Calculated properties

compound & symmetry & case & theory & remark & common logarithm of the permeability coefficient in atoms per metre per second at 800 °C \\
\hline
Fe & Im-3m & N migration by the interstitial mechanism, ferromagnetic, under 1 bar each of NH3 and H2, as if the solution stayed dilute and no compound formed & RPBE + harmonic transition-state theory & this method missed its lab check on diffusivities; beyond the dilute limit, so only a formal value & 16.5 \\